Compound	System	Method	Result
product complex for the gas-phase ligand-exchange reaction InH<sub>2</sub>(CH<sub>3</sub>) + AlH<sub>3</sub> → InH<sub>3</sub> + AlH<sub>2</sub>(CH<sub>3</sub>)	singlet	ωB97X-D3(BJ)	In-C distance (bond that the reaction breaks) 4.02 Å; In-C Mayer bond order (bond that the reaction breaks) 0.00; Al-H distance (bond that the reaction breaks) 3.74 Å; Al-H Mayer bond order (bond that the reaction breaks) 0.00; In-H distance (bond that the reaction forms) 1.70 Å; In-H Mayer bond order (bond that the reaction forms) 0.96
encounter complex in the gas-phase protolytic reaction of In(CH<sub>3</sub>)<sub>3</sub> with CH<sub>3</sub>CH<sub>2</sub>OH yielding In(CH<sub>3</sub>CH<sub>2</sub>O)(CH<sub>3</sub>)<sub>2</sub> and CH<sub>4</sub>	singlet	ωB97X-D3(BJ)	In-C distance (bond that the reaction breaks) 2.17 Å; In-C Mayer bond order (bond that the reaction breaks) 1.03; H-O distance (bond that the reaction breaks) 0.96 Å; H-O Mayer bond order (bond that the reaction breaks) 0.95; In-O distance (bond that the reaction forms) 2.42 Å; In-O Mayer bond order (bond that the reaction forms) 0.19